First-principles data

Calculations on a surface Pd atom (bonded to 9 Pd, and to Cl of the adsorbate; level with the adsorbate-free surface's top heavy atom; one of 4 alike) beside reacted SiCl4 (split into Cl3Si (on Pd) and Cl (on Pd)) on bare Pd(111) (coverage 0.95 per nm²) with PBEsol ΔSCF on r²SCAN+rVV10 geometries (remark: its lab check passed, but had no case like this; other products may be lower) yield a Pd 3d5/2 binding energy (referenced to the Fermi level, calibrated to one measured line) of 334.99 eV and a palladium 3d5/2 core-electron binding energy shift (ΔCEBE) from the same level in the substrate of -0.09 eV.